Task: estimate the rev-vdW-DF2 result for H adatom on Ru(0001) already carrying 5.9 CO species/nm² (1.02 nm² cell).
Answer: net Bader charge on the adsorbate -0.24 e, work function change on adsorption 0.08 eV and highest harmonic wavenumber of the adsorbate 1141 cm-1

Task: estimate the r²SCAN+rVV10 result for AlMeCl2 adsorbed on α-quartz SiO2(0001) with 9.7 geminal silanols per nm² (coverage 0.70 per nm², intact).
Answer: net Bader charge on the adsorbate 0.05 e and vacuum level shift on adsorption 0.37 eV

Task: estimate the rev-vdW-DF2 result for Mo(111) with adsorbed AlCl2.
Answer: net Bader charge on the adsorbate -0.32 e, work function change on adsorption (one adsorbate per 1.2 nm²) 0.31 eV and highest harmonic wavenumber of the adsorbate 337 cm-1